[a calculation of effective masses (r²SCAN on HSE06's structure, without spin-orbit coupling)] MgGaAlTe₄ in I4̄, #82: abs(E_c↑ − E_c↓) = 0.00 eV, vertical energy gap from the conduction band edge to the next band up = 0.99 eV, minimum splitting between the top two valence bands near the VBM = 0.00 eV, smallest principal effective mass of holes = 0.91 m0, highest hole effective mass in any crystal direction = 1.08 m0, splitting between the spin-up and spin-down valence band maxima = 0.00 eV
[a calculation of effective masses (r²SCAN on HSE06's structure, without spin-orbit coupling)] Sr3V2O8 in R-3m: abs(E_c↑ − E_c↓) = 0.00 eV, vertical energy gap from the conduction band edge to the next band up = 0.44 eV, minimum splitting between the top two valence bands near the VBM = 0.00 eV, smallest principal effective mass of holes = 2.79 m0, highest hole effective mass in any crystal direction = 3.22 m0, splitting between the spin-up and spin-down valence band maxima = 0.00 eV
[a calculation of effective masses (r²SCAN on HSE06's structure, without spin-orbit coupling)] Ti₃GeO₈ in C222, #21: abs(E_c↑ − E_c↓) = 0.00 eV, vertical energy gap from the conduction band edge to the next band up = 0.47 eV, minimum splitting between the top two valence bands near the VBM = 0.08 eV, smallest principal effective mass of holes = 2.94 m0, highest hole effective mass in any crystal direction = 3.49 m0, splitting between the spin-up and spin-down valence band maxima = 0.00 eV
[a calculation of effective masses (r²SCAN on HSE06+D3's structure, without spin-orbit coupling)] GaS in R-3m: abs(E_c↑ − E_c↓) = 0.00 eV, vertical energy gap from the conduction band edge to the next band up = 0.98 eV, minimum splitting between the top two valence bands near the VBM = 1.62 eV, smallest principal effective mass of holes = 0.19 m0, highest hole effective mass in any crystal direction = 1.92 m0, splitting between the spin-up and spin-down valence band maxima = 0.00 eV
[a calculation of effective masses (r²SCAN on HSE06's structure, without spin-orbit coupling)] wurtzite MgTe: abs(E_c↑ − E_c↓) = 0.00 eV, vertical energy gap from the conduction band edge to the next band up = 0.41 eV, minimum splitting between the top two valence bands near the VBM = 0.00 eV, smallest principal effective mass of holes = 0.95 m0, highest hole effective mass in any crystal direction = 1.75 m0, splitting between the spin-up and spin-down valence band maxima = 0.00 eV
[a calculation of effective masses (r²SCAN on HSE06's structure, without spin-orbit coupling)] TaNbO4 in P21: abs(E_c↑ − E_c↓) = 0.00 eV, vertical energy gap from the conduction band edge to the next band up = 0.00 eV, minimum splitting between the top two valence bands near the VBM = 0.13 eV, smallest principal effective mass of holes = 1.62 m0, highest hole effective mass in any crystal direction = 5.36 m0, splitting between the spin-up and spin-down valence band maxima = 0.00 eV
[a calculation of effective masses (r²SCAN on HSE06's structure, without spin-orbit coupling)] In₃AsP₂ in Cc, #9: abs(E_c↑ − E_c↓) = 0.00 eV, vertical energy gap from the conduction band edge to the next band up = 0.89 eV, minimum splitting between the top two valence bands near the VBM = 0.00 eV, smallest principal effective mass of holes = 0.42 m0, highest hole effective mass in any crystal direction = 0.51 m0, splitting between the spin-up and spin-down valence band maxima = 0.00 eV
[a calculation of effective masses (r²SCAN on HSE06's structure, without spin-orbit coupling)] Cs₂SiH₆ in Fm3̄m, #225: abs(E_c↑ − E_c↓) = 0.00 eV, vertical energy gap from the conduction band edge to the next band up = 3.70 eV, minimum splitting between the top two valence bands near the VBM = 0.34 eV, smallest principal effective mass of holes = 2.86 m0, highest hole effective mass in any crystal direction = 2.86 m0, splitting between the spin-up and spin-down valence band maxima = 0.00 eV
[a calculation of effective masses (r²SCAN on HSE06's structure, without spin-orbit coupling)] RhNbO₄ in I4₁md, #109: abs(E_c↑ − E_c↓) = 0.00 eV, vertical energy gap from the conduction band edge to the next band up = 0.72 eV, minimum splitting between the top two valence bands near the VBM = 0.49 eV, smallest principal effective mass of holes = 1.36 m0, highest hole effective mass in any crystal direction = 1.56 m0, splitting between the spin-up and spin-down valence band maxima = 0.00 eV
[a calculation of effective masses (r²SCAN on HSE06's structure, without spin-orbit coupling)] MgCdSe2 in P-4m2: abs(E_c↑ − E_c↓) = 0.00 eV, vertical energy gap from the conduction band edge to the next band up = 1.75 eV, minimum splitting between the top two valence bands near the VBM = 0.00 eV, smallest principal effective mass of holes = 0.96 m0, highest hole effective mass in any crystal direction = 1.17 m0, splitting between the spin-up and spin-down valence band maxima = 0.00 eV
[a calculation of effective masses (r²SCAN on HSE06's structure, without spin-orbit coupling)] Hf(CN₂)₂ in Pbcn, #60: abs(E_c↑ − E_c↓) = 0.00 eV, vertical energy gap from the conduction band edge to the next band up = 0.46 eV, minimum splitting between the top two valence bands near the VBM = 0.06 eV, smallest principal effective mass of holes = 0.65 m0, highest hole effective mass in any crystal direction = 6.41 m0, splitting between the spin-up and spin-down valence band maxima = 0.00 eV
[a calculation of effective masses (r²SCAN on HSE06's structure, without spin-orbit coupling)] ordered In₀.₅Al₀.₅Te in I4/mcm, #140: abs(E_c↑ − E_c↓) = 0.00 eV, vertical energy gap from the conduction band edge to the next band up = 2.33 eV, minimum splitting between the top two valence bands near the VBM = 0.78 eV, smallest principal effective mass of holes = 0.26 m0, highest hole effective mass in any crystal direction = 1.67 m0, splitting between the spin-up and spin-down valence band maxima = 0.00 eV
[a calculation of effective masses (r²SCAN on HSE06's structure, without spin-orbit coupling)] BaSr₂(PO₄)₂ in R3̄m, #166: abs(E_c↑ − E_c↓) = 0.00 eV, vertical energy gap from the conduction band edge to the next band up = 0.43 eV, minimum splitting between the top two valence bands near the VBM = 0.00 eV, smallest principal effective mass of holes = 2.89 m0, highest hole effective mass in any crystal direction = 6.26 m0, splitting between the spin-up and spin-down valence band maxima = 0.00 eV
[a calculation of effective masses (r²SCAN on HSE06's structure, without spin-orbit coupling)] hexagonal GaP: abs(E_c↑ − E_c↓) = 0.00 eV, vertical energy gap from the conduction band edge to the next band up = 0.62 eV, minimum splitting between the top two valence bands near the VBM = 0.00 eV, smallest principal effective mass of holes = 0.54 m0, highest hole effective mass in any crystal direction = 0.90 m0, splitting between the spin-up and spin-down valence band maxima = 0.00 eV; vs experiment: GaP (F-43m): hole mass = 0.6 m_e (weighted average)
[a calculation of effective masses (r²SCAN on HSE06's structure, without spin-orbit coupling)] TiSiO₄ in I4₁/amd, #141: abs(E_c↑ − E_c↓) = 0.00 eV, vertical energy gap from the conduction band edge to the next band up = 0.14 eV, minimum splitting between the top two valence bands near the VBM = 0.26 eV, smallest principal effective mass of holes = 1.54 m0, highest hole effective mass in any crystal direction = 4.21 m0, splitting between the spin-up and spin-down valence band maxima = 0.00 eV
[a calculation of effective masses (r²SCAN on HSE06's structure, without spin-orbit coupling)] pyrite-type MgTe₂: abs(E_c↑ − E_c↓) = 0.00 eV, vertical energy gap from the conduction band edge to the next band up = 1.34 eV, minimum splitting between the top two valence bands near the VBM = 0.00 eV, smallest principal effective mass of holes = 0.58 m0, highest hole effective mass in any crystal direction = 0.58 m0, splitting between the spin-up and spin-down valence band maxima = 0.00 eV
[a calculation of effective masses (r²SCAN on HSE06's structure, without spin-orbit coupling)] ordered ZnTe₀.₂₅S₀.₇₅ in P4̄3m, #215: abs(E_c↑ − E_c↓) = 0.00 eV, vertical energy gap from the conduction band edge to the next band up = 1.76 eV, minimum splitting between the top two valence bands near the VBM = 0.00 eV, smallest principal effective mass of holes = 0.73 m0, highest hole effective mass in any crystal direction = 0.73 m0, splitting between the spin-up and spin-down valence band maxima = 0.00 eV
[a calculation of effective masses (r²SCAN on HSE06's structure, without spin-orbit coupling)] Li₂Ti₄O₉ in P3̄c1, #165: abs(E_c↑ − E_c↓) = 0.00 eV, vertical energy gap from the conduction band edge to the next band up = 0.15 eV, minimum splitting between the top two valence bands near the VBM = 0.00 eV, smallest principal effective mass of holes = 3.48 m0, highest hole effective mass in any crystal direction = 6.39 m0, splitting between the spin-up and spin-down valence band maxima = 0.00 eV
[a calculation of effective masses (r²SCAN on HSE06's structure, without spin-orbit coupling)] Bi6ZrO12 in P1: abs(E_c↑ − E_c↓) = 0.00 eV, vertical energy gap from the conduction band edge to the next band up = 1.63 eV, minimum splitting between the top two valence bands near the VBM = 0.08 eV, smallest principal effective mass of holes = 1.50 m0, highest hole effective mass in any crystal direction = 4.39 m0, splitting between the spin-up and spin-down valence band maxima = 0.00 eV
[a calculation of effective masses (r²SCAN on HSE06+D3's structure, without spin-orbit coupling)] GaTe in R3̄m, #166: abs(E_c↑ − E_c↓) = 0.00 eV, vertical energy gap from the conduction band edge to the next band up = 1.58 eV, minimum splitting between the top two valence bands near the VBM = 1.25 eV, smallest principal effective mass of holes = 0.10 m0, highest hole effective mass in any crystal direction = 0.66 m0, splitting between the spin-up and spin-down valence band maxima = 0.00 eV; vs experiment: GaTe (monoclinic, C2/m): hole mass = 1.34 m_e
[a calculation of effective masses (r²SCAN on HSE06's structure, without spin-orbit coupling)] ordered Mg₀.₂₅Hg₀.₅Cd₀.₂₅Se in I4̄2m, #121: abs(E_c↑ − E_c↓) = 0.00 eV, vertical energy gap from the conduction band edge to the next band up = 2.98 eV, minimum splitting between the top two valence bands near the VBM = 0.00 eV, smallest principal effective mass of holes = 0.76 m0, highest hole effective mass in any crystal direction = 0.84 m0, splitting between the spin-up and spin-down valence band maxima = 0.00 eV
[a calculation of effective masses (r²SCAN on HSE06's structure, without spin-orbit coupling)] InPS₄ in I4̄, #82: abs(E_c↑ − E_c↓) = 0.00 eV, vertical energy gap from the conduction band edge to the next band up = 0.67 eV, minimum splitting between the top two valence bands near the VBM = 0.39 eV, smallest principal effective mass of holes = 0.87 m0, highest hole effective mass in any crystal direction = 1.29 m0, splitting between the spin-up and spin-down valence band maxima = 0.00 eV
[a calculation of effective masses (r²SCAN on HSE06's structure, without spin-orbit coupling)] CuPt-ordered Ga₀.₅Al₀.₅As: abs(E_c↑ − E_c↓) = 0.00 eV, vertical energy gap from the conduction band edge to the next band up = 1.12 eV, minimum splitting between the top two valence bands near the VBM = 0.00 eV, smallest principal effective mass of holes = 0.38 m0, highest hole effective mass in any crystal direction = 0.61 m0, splitting between the spin-up and spin-down valence band maxima = 0.00 eV
[a calculation of effective masses (r²SCAN on HSE06's structure, without spin-orbit coupling)] ZrNbO₄F in Pmma, #51: abs(E_c↑ − E_c↓) = 0.00 eV, vertical energy gap from the conduction band edge to the next band up = 0.92 eV, minimum splitting between the top two valence bands near the VBM = 0.08 eV, smallest principal effective mass of holes = 1.54 m0, highest hole effective mass in any crystal direction = 47 m0, splitting between the spin-up and spin-down valence band maxima = 0.00 eV
[a calculation of effective masses (r²SCAN on HSE06's structure, without spin-orbit coupling)] BiNbO4 in Pnna: abs(E_c↑ − E_c↓) = 0.00 eV, vertical energy gap from the conduction band edge to the next band up = 0.30 eV, minimum splitting between the top two valence bands near the VBM = 0.00 eV, smallest principal effective mass of holes = 2.57 m0, highest hole effective mass in any crystal direction = 5.92 m0, splitting between the spin-up and spin-down valence band maxima = 0.00 eV
[a calculation of effective masses (r²SCAN on HSE06's structure, without spin-orbit coupling)] AsTeSe2 in P1: abs(E_c↑ − E_c↓) = 0.00 eV, vertical energy gap from the conduction band edge to the next band up = 0.51 eV, minimum splitting between the top two valence bands near the VBM = 0.02 eV, smallest principal effective mass of holes = 1.94 m0, highest hole effective mass in any crystal direction = 7.68 m0, splitting between the spin-up and spin-down valence band maxima = 0.00 eV
[a calculation of effective masses (r²SCAN on HSE06's structure, without spin-orbit coupling)] MgZn3O4 in Cm: abs(E_c↑ − E_c↓) = 0.00 eV, vertical energy gap from the conduction band edge to the next band up = 4.47 eV, minimum splitting between the top two valence bands near the VBM = 0.00 eV, smallest principal effective mass of holes = 1.43 m0, highest hole effective mass in any crystal direction = 4.60 m0, splitting between the spin-up and spin-down valence band maxima = 0.00 eV